DFT results

aqueous cleavage of the Ga-O bond of [Ga(H2O)5-OH2]³⁺ by water, water ligand exchange in neat water with 3 additional explicit waters by r2SCAN-D4/SMD//B3LYP-D4 (remark: this method missed its lab check; continuum solvation is poor at so high a charge; ωB97M-V's barriers on metals are below measured ones) -> Gibbs energy of activation at 25 °C taken as the largest increase from the reactants or any preceding minimum 49.8 kJ/mol, log10 k (Eyring, per bond, k in s⁻¹, 25 °C, pure water) 4.1
GaN in the wurtzite structure, uniform switching path through layered-hexagonal, (0001) film, ε_biax = +2% by r2SCAN+rVV10 -> half the switched polarization along c 126.8 μC/cm2, mean displacement of the anion sublattice relative to the cation sublattice 1.214 Å, path-averaged dynamical charge of the anion -3.04 e
undercoordinated Si atom with three O neighbours near the interface in model 2 of SiO2 on Si(001), 2.6 Å into the amorphous SiO2 from interface 1, total charge 0, reaction: Si-H + HCl → Si-Cl + H2 by r2SCAN (remark: one path at one site in one model; only H's modes are counted; not checked against measurements) -> ZPE correction to E_a,fwd with ordinary hydrogen (protium) -0.061 eV, ZPE correction to the forward barrier (D) -0.043 eV, ΔZPE‡_rev (H) 0.047 eV, ΔZPE‡_rev (D) 0.033 eV, ZPE correction to the reaction energy (H) -0.108 eV, ZPE correction to the reaction energy (D) -0.076 eV
bare Mo(110) slab, surface Mo atom (bonded to H and 10 Mo, and to 2 B of the adsorbate; level with the adsorbate-free surface's top heavy atom) beside reacted B2H6 (split into B2H5 (on Mo) and H (on Mo)), θ = 0.89 nm⁻² by r2SCAN+rVV10 (remark: other products may be lower) -> bond length d(Mo-H) 2.03 Å, shortest Mo–Mo bond 2.66 Å, d_max(Mo–Mo) 3.15 Å, minimum substrate–adsorbate bond length d(Mo–B) 2.29 Å, distance from Mo to its farthest bonded B neighbour in the adsorbate 2.34 Å
3C-SiC, Ta in an interstitial position, charge state +3 by HSE06 (remark: from a small supercell, whose images affect the defect strongly; rough, as a distortion around the defect is nearly unstable) -> radial force constant of the shortest Ta–C pair 30.1 eV/Å², Ta–Si stretching force constant for the 2 nearest Si neighbors 22.6 eV/Å², k_stretch(Ta–C) for the 2nd–5th closest C atoms to Ta 7.0 eV/Å², radial force constant per pair for the 3rd to 4th shortest Ta–Si distances 10.9 eV/Å²
amorphous oxide with a metal composition of In:Ga:Zn = 5:1:6, O atom (bonded to 2 In and 2 Zn at 1.99 to 2.19 Å), pristine structure from quench run 4 by r2SCAN (remark: such values missed their lab check; a learned potential made the glass) -> nuclear quadrupole coupling constant C_Q of ¹⁷O 2.95 MHz, asymmetry parameter of the nuclear quadrupole interaction 0.16
[Fe(C7H3NO4)(H2O)3]⁺(aq), distorted octahedral, sextet, ligand bound by 2 carboxyl O and 1 ring N; ligand, in any protonation state: dipicolinate by ωB97M-V/SMD//B3LYP-D4 with no outer waters -> intrinsic atomic orbital partial charge on iron 1.92 e, intrinsic atomic orbital charge on the dipicolinate ligand -1.32 e, average intrinsic atomic orbital (IAO) charge per coordinated water molecule 0.13 e, most positive IAO partial charge among the hydrogen atoms 0.452 e, Fe spin population 4.32
decomposition of chemisorbed or physisorbed CH3NH to surface-bound CH3N and H on Hf/N-terminated HfN(100) by rev-vdW-DF2 (remark: the program warned about an electronic state) -> N–H distance in the transition state, breaking bond 1.57 Å, rigid-slab imaginary frequency at the first-order saddle point, given as a positive number 1168 cm⁻¹, net Bader charge of the adsorbate at the transition state -1.01 e, ZPVE correction to the forward barrier height -0.21 eV
amorphous oxide with a metal composition of In:Ga:Zn = 1:3:6, O atom (bonded to 1 Ga and 3 Zn at 1.86 to 2.27 Å), pristine structure from quench run 2 by r2SCAN (remark: such values missed their lab check; a learned potential made the glass) -> nuclear quadrupole coupling constant C_Q of ¹⁷O 2.44 MHz, asymmetry parameter of the nuclear quadrupole interaction 0.43
amorphous In2O3 (a-In2O3), In atom (with a share of the trapped electrons; neighbours O at 2.12, 2.16, 2.21, 2.35 and 2.63 Å; nearest metal In at 3.11 Å; 2.0 Å from the defect) at an O vacancy (charge 0; the missing O was bonded to 4 In; nearest metals In at 2.0 Å, In at 2.0 Å, In at 2.4 Å, In at 2.7 Å and In at 4.0 Å) by r2SCAN (remark: such values missed their lab check, which had only other elements; a learned potential made the glass; it may ionize in a larger cell) -> ¹¹⁵In quadrupolar coupling constant C_Q -162 MHz, asymmetry parameter of the nuclear quadrupole interaction 0.45
a single Cu adatom on Ta(110) with Si in a quarter of its top layer by transition-state theory on RPBE with r2SCAN+rVV10's prefactor (remark: not checked against measurements; the added element's arrangement is assumed; the prefactor is assumed, and may be tenfold off) -> exchange frequency per pathway with a surface atom at 25 °C 67 s⁻¹, exchange frequency per pathway with a surface atom at 100 °C 9800 s⁻¹, exchange frequency per pathway with a surface atom at 250 °C 2.9e+06 s⁻¹, exchange frequency per pathway with a surface atom at 400 °C 6.8e+07 s⁻¹
dissociation of adsorbed Si2H6 to adsorbed SiH3SiH2 and H on Ru(0001) with 1.9 preadsorbed acetylacetonate ligands per nm², 1.59 nm² cell, acac: acetylacetonate by r2SCAN+rVV10//rev-vdW-DF2 (remark: not checked against measurements; an adsorbate has partly split; it may split as it lands; an adsorbed state may be short-lived) -> reaction energy relative to isolated adsorbed species, without coadsorbate interactions -0.17 eV
amorphous oxide with a metal composition of In:Ga:Zn = 3:1:1, Zn atom (neighbours O at 1.93, 1.96, 2.02 and 2.12 Å; nearest metal Zn at 3.10 Å; 2.3 Å from the defect) at an O vacancy (charge +2; the missing O was bonded to 2 In and 2 Zn; nearest metals In at 2.0 Å, Zn at 2.3 Å, Zn at 2.3 Å, In at 3.0 Å and Zn at 3.4 Å) by r2SCAN (remark: such values missed their lab check; a learned potential made the glass; includes a lasting rearrangement of the glass) -> electric quadrupole interaction constant C_Q(⁶⁷Zn) -21.9 MHz, asymmetry parameter of the nuclear quadrupole interaction 0.61
the gas-phase dissociative electron attachment e⁻ + InMe(NH2) → In(NH2) + CH3⁻ by r2SCAN-D4//ωB97X-D3(BJ) (remark: not checked against measurements) -> thermochemical threshold E_th(0 K) 0.89 eV
hydroxylated monoclinic HfO2(-111), with 2.3 terminal OH and 2.3 bridging OH per nm², surface Hf atom (bonded to 6 O, and to N of the adsorbate; 1.8 Å below the adsorbate-free surface's top heavy atom; one of 2 alike) beside the adsorbed product of the step O-H* + Zr(NMe2)4 → O-Zr(NMe2)3* + HNMe2, coverage 0.76 per nm² by r2SCAN+rVV10 (remark: the product may have lower forms) -> d_min(Hf–O) 2.09 Å, max. Hf-O bond distance 2.28 Å, length of the Hf-N bond to the adsorbed species 2.35 Å
wurtzite AlN with 8.33% Mg and 8.33% Si on the cation sublattice, σ = 0, monodomain, single SQS configuration, Al40Mg4Si4N48 by PBEsol (remark: the same calculation in r2SCAN+rVV10 missed its lab check) -> piezoelectric coefficient d33 6.4 pm/V, piezoelectric coefficient d31 -2.6 pm/V, piezoelectric coefficient d15 -3.2 pm/V, thin-film piezoelectric coefficient d33,f along c, substrate-clamped 4.70 pm/V
bare (110) face of RuAl, O atom (bonded to H and C, and to Ru of the surface) of intact adsorbed MeOH, θ = 1.00 nm⁻² by RPBE ΔSCF on r2SCAN+rVV10 geometries (remark: its lab check passed, but had no case like this) -> O 1s XPS peak position on a Fermi-referenced binding-energy scale calibrated with one measured line 533.33 eV
loss of one Cl atom from adsorbed AlH2Cl to the Ir(111) surface, leaving AlH2* and Cl* by harmonic transition-state theory on r2SCAN+rVV10//rev-vdW-DF2 (remark: the same calculation in rev-vdW-DF2 missed its lab check on barriers; the barrier may be far too high, as the path may not begin at the reactant's lowest pose) -> log10 of the reactive sticking probability at 300 °C 0.0
alpha-Al2O3 in R-3c, F–vacancy complex (F_O–V_Al), lowest-energy configuration for each charge state by HSE06 (remark: the supercell may bias an open shell's anisotropy; not checked against measurements) -> change in charged-state formation energy at E_F = VBM, q = -1, hydrostatic ΔV/V = -1.5% 86 meV, change in charged-state formation energy at E_F = VBM, q = -1, hydrostatic ΔV/V = +1.5% -100 meV, formation enthalpy change of the defect in charge state -1 with -2% equibiaxial strain in the (001) plane, Fermi energy at the valence-band edge -12 meV, formation enthalpy change of the defect in charge state -1 with +2% equibiaxial strain in the (001) plane, Fermi energy at the valence-band edge -354 meV, E_form(ε = -1%) − E_form(ε = 0), uniaxial σ ∥ [100], q = -1, E_F = E_V, lowest-energy orientation -1 meV, E_form(ε = +1%) − E_form(ε = 0), uniaxial σ ∥ [100], q = -1, E_F = E_V, lowest-energy orientation -61 meV
bare AlN(10-10), C atom (in C6H18HfN3; bonded to 3 H and N; C-N 1.48 Å; one of 5 alike) of the adsorbed product of the step Hf(NMe2)4 → Hf(NMe2)3* + NMe2*, coverage 1.08 per nm² by PBEsol ΔSCF on r2SCAN+rVV10 geometries (remark: its lab check passed, but had no case like this; the product may have lower forms) -> C 1s binding energy (referenced to the vacuum level of the adsorbate-free surface, calibrated to one measured line) 290.77 eV
perovskite-phase SrTiO3 with 1 gallium and 1 niobium co-substituted for titanium in every 8 formula units, lowest-energy configuration found, zero stress, space group P1, pseudocubic axes with a ≤ b ≤ c by PBEsol on r2SCAN+rVV10 geometries (remark: this method missed its lab check) -> a-axis high-frequency permittivity ε_∞ 5.80, ε_∞ along b 5.80, ε^∞_cc 5.92
amorphous oxide with a metal composition of In:Ga:Zn = 1:1:4, Zn atom (neighbours O at 1.97, 1.98 and 2.02 Å; H at 1.63 Å; nearest metal Zn at 2.63 Å; 1.63 Å from the defect) at an O vacancy holding two H (charge 0; as two H on metals; the missing O was bonded to 1 In and 3 Zn; nearest metals Zn at 1.9 Å, Zn at 2.1 Å, Zn at 2.3 Å, In at 2.6 Å and Zn at 3.1 Å) by r2SCAN (remark: not checked against measurements; a learned potential made the glass; with the core hole its sign may differ) -> Zn 1s binding energy shift without final-state effects, relative to the Zn average in the defect-free film 0.66 eV, defect-induced initial-state shift in the Zn 1s binding energy of the same atom 0.44 eV
fragmentation of gas-phase BCl3(OH2)⁺ to H2O⁺ and neutral BCl3 by ωB97M-V//ωB97X-D3(BJ) (remark: not checked against measurements) -> energy change on dissociation at 0 K 2.50 eV
O vacancy near the interface of HfO2/SiO2 on the (110) surface of Si, 1.0 Å into the amorphous SiO2 from interface 2, the first interface of SiO2 with HfO2, at a site bonded to 2 Hf + 1 Si by HSE06 (remark: one site in one model; one charge is only metastable; includes a wider rearrangement of the stack; this method missed its lab check) -> (+2/0) charge transition level above the Si VBM -0.03 eV, (+2/0) charge transition level below the CBM of Si 1.15 eV, Fermi level above the amorphous SiO2 VBM at which charge states +2 and 0 have equal formation energy 3.65 eV, E_c − E(+2/0), amorphous SiO2 3.82 eV, Fermi level above the amorphous HfO2 VBM at which charge states +2 and 0 have equal formation energy 2.83 eV, E_c − E(+2/0), amorphous HfO2 2.73 eV
(111) intrinsic stacking fault in a zinc-blende Cd0.75Zn0.25Te random alloy, no segregation by r2SCAN (remark: this method missed its lab check) -> γ_SF 11.5 mJ/m²
amorphous oxide with a metal composition of In:Ga:Zn = 3:1:2, O atom (bonded to 2 In, 1 Ga and 1 Zn; 2.88 Å from the defect) at interstitial H (charge +1; as a hydroxyl; nearest metals Ga at 2.7 Å, In at 2.8 Å, In at 2.8 Å, In at 2.8 Å and Zn at 2.9 Å) by r2SCAN (remark: not checked against measurements; a learned potential made the glass; includes a lasting rearrangement of the glass; without the cell's charged background, about 0.2 eV higher per unit of positive charge; with the core hole its sign may differ) -> O 1s binding energy shift without final-state effects, relative to the O average in the defect-free film -0.08 eV, defect-induced initial-state shift in the O 1s binding energy of the same atom -0.14 eV
TiO2 (anatase, 8 f.u. cell, 2 Hf in place of Ti), model: one quasi-random cell, geometry: stress-free, space group: P-1, axes: ideal anatase with a ≤ b, single domain, 0 K, fixed strain by PBEsol (remark: the same calculation in r2SCAN+rVV10 missed its lab check; functionals give different space groups) -> mean static dielectric constant ε_0 65.0, total (electronic + ionic) dielectric constant along a 117, static dielectric tensor component ε_bb 53.9, static permittivity ε_c 24.3
isolated system of one neutral gallium atom and one neutral silver atom, lowest-energy state found, separate α and β spatial orbitals by scalar-relativistic r2SCAN -> ⟨S²⟩(R = 0.7 Å) 2.01, ⟨S²⟩(R = 0.8 Å) 2.01, ⟨S²⟩(R = 0.9 Å) 2.02, ⟨S²⟩(R = 1 Å) 2.05, ⟨S²⟩(R = 1.1 Å) 2.01, ⟨S²⟩(R = 1.2 Å) 2.01
SiClN(CH3)2 adsorbed on Si-terminated tetragonal MoSi2(112) by rev-vdW-DF2 -> net Bader charge of the adsorbate -0.35 e, adsorption-induced work function change at a coverage of one adsorbate per 1.24 nm² -0.64 eV, highest-frequency harmonic mode of the adsorbate 3029 cm⁻¹
wurtzite Zn0.67Mg0.33O with Ga on 12.5% of the cation sites and compensating vacancies on 6.25% of the cation sites, stress-free, one quasi-random Zn23Mg16Ga6O48 cell by LDA (remark: not checked against measurements) -> electromechanical coupling coefficient k_t² 20.3 %
regular Si-N bond near the interface of nitrided SiO2 on 4H-SiC(11-20), 0.8 Å into the 4H-SiC from interface 1, total charge 0, reaction: among the atoms of Si-N + H2O, a step that breaks Si-O and O-H and forms Si-O, Si-O and N-H by r2SCAN+rVV10 + transition-state theory with a kT/h prefactor (remark: one path at one site in one model; a more direct path may be much lower; not checked against measurements) -> log10(k_f/s⁻¹) with zero-point energy correction at 125 °C -9.0, log10(k_f/s⁻¹) with zero-point energy correction at 400 °C 0.2, log10(k_reverse [s⁻¹]) at 125 °C, incl. ZPE -1.7, log10(k_reverse [s⁻¹]) at 400 °C, incl. ZPE 4.5
wurtzite GaN:Mg (6.25% of cation sites) with compensating N vacancies (2.08% of N sites), zero stress, single Ga45Mg3N47 SQS, lowest-energy unconstrained switching path found, 48 f.u. reversed by r2SCAN (remark: not checked against measurements) -> energy barrier to polarisation reversal, ΔE_b 94.4 meV per formula unit